DFT (r2SCAN) predicts that hexagonal Ti₃₅W in P6̄m2 has a formation energy of 0.04 eV atom⁻¹.